Simulation summary

When Ti on B's site in Al7BN8 (Cm) (an ordered alloy) is calculated with r2SCAN with HSE06 band edges (remark: this method missed its lab check), the most positive stable charge is 1 e and the lower limit of the stable charge states is -1 e.
When As on Si's site in HfSiO4 (I41/amd) is calculated with r2SCAN with HSE06 band edges (remark: a further charge may be stable; this method missed its lab check), the most positive stable charge is 1 e and the lower limit of the stable charge states is -1 e.